{"compound": "tetragonal Ag1 Cs1 F2", "space_group": "P4/nmm", "method": "r2SCAN+rVV10", "magnetic moment [Bohr magnetons per atom]": 0.00}
{"compound": "triclinic F17 K5 O4 V10", "space_group": "P1", "method": "r2SCAN+U", "magnetic moment [Bohr magnetons per atom]": 0.00}
{"compound": "orthorhombic Li5 Mn6 N6", "space_group": "Pmm2", "method": "DFT (r2SCAN)", "magnetic moment [Bohr magnetons per atom]": 0.00}
{"compound": "orthorhombic B1 Ni1 O3", "space_group": "Cmcm", "method": "r2SCAN+U", "magnetic moment [Bohr magnetons per atom]": 0.00}
{"compound": "tetragonal Al4 As2 S1 Si1", "space_group": "I-42m", "method": "HSE06+D3", "magnetic moment [Bohr magnetons per atom]": 0.00}
{"compound": "Ce2SbAs", "space_group": "R-3m", "method": "r2SCAN+rVV10", "remark": "the magnetic order is undecided", "magnetic moment [Bohr magnetons per atom]": 0.00}
{"compound": "rhombohedral Ba3 Lu4 O9", "space_group": "R3", "method": "DFT (PBE)", "magnetic moment [Bohr magnetons per atom]": 0.00}
{"compound": "orthorhombic potassium ferrite", "space_group": "C222", "method": "r2SCAN+U", "magnetic moment [Bohr magnetons per atom]": 0.00}
{"compound": "CsK2P", "space_group": "Fm-3m", "method": "DFT (r2SCAN)", "magnetic moment [Bohr magnetons per atom]": 0.00}
{"compound": "VReGa8", "space_group": "Pm-3m", "method": "DFT (r2SCAN)", "magnetic moment [Bohr magnetons per atom]": 0.00}
{"compound": "La2Ag2O2Br5", "space_group": "C2/m", "method": "DFT (r2SCAN)", "magnetic moment [Bohr magnetons per atom]": 0.00}
{"compound": "tetragonal Rb2KInF6", "method": "DFT (PBE)", "magnetic moment [Bohr magnetons per atom]": 0.00}
{"compound": "orthorhombic Ba1 Be1 Ge1 Ni2", "space_group": "Pnma", "method": "r2SCAN+rVV10", "magnetic moment [Bohr magnetons per atom]": 0.00}
{"compound": "tetragonal vanadyl arsenate", "space_group": "P4/n", "method": "r2SCAN+U", "magnetic moment [Bohr magnetons per atom]": 0.00}
{"compound": "NaCoGeO4", "space_group": "Cmc21", "method": "DFT (r2SCAN)", "magnetic moment [Bohr magnetons per atom]": 0.00}
{"compound": "orthorhombic Ag4 Na1 P2", "space_group": "Cmmm", "method": "r2SCAN+rVV10", "magnetic moment [Bohr magnetons per atom]": 0.00}
{"compound": "monoclinic lead bismuth oxyiodide", "space_group": "C2/m", "method": "DFT (r2SCAN)", "magnetic moment [Bohr magnetons per atom]": 0.00}
{"compound": "monoclinic Ag6 F9 V2", "space_group": "C2/c", "method": "DFT (r2SCAN)", "remark": "the magnetic order is undecided", "magnetic moment [Bohr magnetons per atom]": 0.20}
{"compound": "CsCuF4", "space_group": "P4/nmm", "method": "DFT (r2SCAN)", "magnetic moment [Bohr magnetons per atom]": 0.33}
{"compound": "hexagonal B1 Mg1", "space_group": "P6_3/mmc", "method": "DFT (r2SCAN)", "magnetic moment [Bohr magnetons per atom]": 0.00}
{"compound": "monoclinic Cl8 Si1 Ta1", "space_group": "C2/m", "method": "r2SCAN+rVV10", "magnetic moment [Bohr magnetons per atom]": 0.00}
{"compound": "AgCoF6", "space_group": "P-1", "method": "r2SCAN+U", "magnetic moment [Bohr magnetons per atom]": 0.00}
{"compound": "rhombohedral Ag2 Lu2 Mg1 Te5", "space_group": "R3m", "method": "r2SCAN+rVV10", "magnetic moment [Bohr magnetons per atom]": 0.00}
{"compound": "monoclinic Ag1 F7 V1", "space_group": "C2/m", "method": "r2SCAN+U", "magnetic moment [Bohr magnetons per atom]": 0.00}